We ran r²SCAN on HSE06 geometries on Sn incorporated on the Hf sublattice neighboring Ti incorporated on the Hf sublattice in monoclinic hafnium(IV) oxide (charge +1, spin 1/2, about C1 symmetry, nucleus: Hf with 7 O at 2.03 to 2.23 Å, 2.23 Å from the atom with the most spin) (remark: hardly checked against measurements for such a metal; the isotropic part lacks core polarization) and found that its ¹⁷⁷Hf isotropic hyperfine parameter a$_{iso}$ is -13.7 MHz and its ¹⁷⁷Hf dipolar HFC A$_{dip}$ (A∥ = A$_{iso}$ + 2A_dip) is -0.53 MHz.